H-terminated Si(110) (one H per surface Si atom), etch step (*Si)(*SiH)SiF2 → the surface without it + SiF2(g) (SiF2 leaving; once the site has reacted with 1 HF), 1.25 nm² slab model by HSE06-D3(BJ)//r2SCAN+rVV10 (remark: its k-points omit Γ, so the gap may be too wide) => lowest unoccupied energy level of the slab relative to vacuum after the reaction step and removal of any gaseous product -3.27 eV
alpha-quartz SiO2 in P3_221, F–C complex (F_O–C_Si), charge 0, spin 1/2, about C1 symmetry, nucleus: Si with 4 O at 1.61 to 1.64 Å, 2.67 Å from the atom with the most spin by r2SCAN on HSE06 geometries => net spin within the atom's Voronoi cell 0.005 electrons
amorphous multicomponent oxide with In, Ga and Zn cations in a mole ratio of 1:2:1, O atom (bonded to 2 In and 1 Ga at 1.86 to 2.08 Å), pristine structure from quench run 2 by r2SCAN with semicore states (remark: such values missed their lab check; a learned potential made the glass) => ¹⁷O quadrupolar coupling constant C_Q 4.62 MHz
nitrogen on oxygen's site with extra fluorine near the interface of amorphous SiO2 on amorphous InGaZnO4, model 2, a-InGaZnO4 side of interface 1, d = 6.4 Å by HISS (remark: one site in one model; its depth differs with its charge; not checked against measurements) => binding energy of F relative to a free F atom (positive if bound), charge state -1 before and after binding 2.33 eV, binding energy with respect to atomic F (positive = exothermic binding) at EF = EC of amorphous InGaZnO4 4.39 eV